Computed values

With LAK, we obtain for D022-TiGa3 ((100) biaxial strain, ε = -0.8%) a N(E) within ~0.2 eV of EF of 0.317 states/eV per atom and an average band velocity magnitude at EF of 6.202 10⁵ m/s.

Calculations on B2 TiRu (Pm-3m) with optB88-vdW yield a N(E) within ~0.2 eV of EF of 0.273 states/eV per atom, an average band velocity magnitude at EF of 7.023 10⁵ m/s, a Hill-averaged shear modulus GH of 105.3 GPa, a Young's modulus E in the Hill approximation of 272.2 GPa, a second-order elastic constant C11 of 416.4 GPa and a second-order elastic constant C12 of 120.2 GPa.

With PW91, we obtain for B2 N1 P1 (P-3m1, #164) a N(E) within ~0.2 eV of EF of 0.286 states/eV per atom and an average band velocity magnitude at EF of 9.659 10⁵ m/s.

Calculations on a sheet of O2 Ta1 with DFT-PBE yield a N(E) within ~0.2 eV of EF of 0.907 states/eV per atom.

Calculations on fcc Cu (at 4 gigapascals) with r²SCAN+D3(BJ) yield a N(E) within ~0.2 eV of EF of 0.277 states/eV per atom and an average band velocity magnitude at EF of 11.64 10⁵ m/s.

With revPBE, we obtain for Zr2CIn MAX phase a N(E) within ~0.2 eV of EF of 0.286 states/eV per atom.

Calculations on Nb1 V1 (Pm-3m, #221) with rVV10 yield a N(E) within ~0.2 eV of EF of 1.878 states/eV per atom and an average band velocity magnitude at EF of 4.004 10⁵ m/s.

Calculations on ordered Zr0.5Ti0.5Si2 (F222, #22) with DFT (LDA) yield a N(E) within ~0.2 eV of EF of 0.362 states/eV per atom.

With DFT-PBEsol, we obtain for Bi1 K1 Nb1 O6 Sr1 (F-43m, #216) a N(E) within ~0.2 eV of EF of 0.178 states/eV per atom.

With DFT (r2SCAN), we obtain for In1 La1 Sb1 (I41md, #109) (at 1.5 gigapascals) a N(E) within ~0.2 eV of EF of 0.354 states/eV per atom.

With DFT-PBE, we obtain for Fe1 Mn1 Ni6 (P4/mmm, #123) (under biaxial strain of +2.4% in the (001) plane, other dimensions fixed) a N(E) within ~0.2 eV of EF of 0.725 states/eV per atom, an electron spin polarization in an energy window around EF of -47.10 %, a maximum local spin moment of 3.441 μ_B, an E_strained − E_unstrained of 15.01 meV atom⁻¹ and an average in-plane stress (σxx + σyy)/2 (tensile > 0) of 8.329 GPa.

With DFT-PBE, we obtain for O6 Se1 W1 (P4/mmm, #123) a N(E) within ~0.2 eV of EF of 0.517 states/eV per atom.